| formula | space group | method | CIE L* | CIELAB red-green coordinate a* | colour coordinate b* | C* value in CIELAB color space |
|---|---|---|---|---|---|---|
| Sr3Pt2Si2 | Immm | r²SCAN | 80 | 1 | 2 | 3 |
| monoclinic AgPPt3 | C2/m | r²SCAN | 76 | 0.00 | 6 | 6 |